First-principles data

Within rev-vdW-DF2//r2SCAN+rVV10, the reaction HfCl4 → HfCl3* + Cl* at a full inhibitor layer of benzotriazole (bound by benzotriazole + OH* → C6H4N3* + H2O; 4.2 per nm²), less one molecule per cell, on amorphous HfO2 film surface with an areal OH density of 6.7/nm² (1.19 nm² of surface per supercell) (remark: not checked against measurements; one patch of a glass that a learned potential made; other bonds change too) is found to have an energy of the adsorbed products relative to the separated reactants of -0.94 eV.